Simulation summary

- clean InN(0001)-(2×2) with In adatoms, reaction B(C2H5)3(g) → B(C2H5)2* + C2H5* (dissociative adsorption; B(C2H5)2 goes to the In adatom and C2H5 to the In rest atom) at an adatom and the nearest rest atom (bare In and bare In), surface supercell of 1.30 nm²: r2SCAN+rVV10 product-state bond length of the newly formed B–In bond 2.30 Å, product-state bond length of the newly formed C–In bond 2.21 Å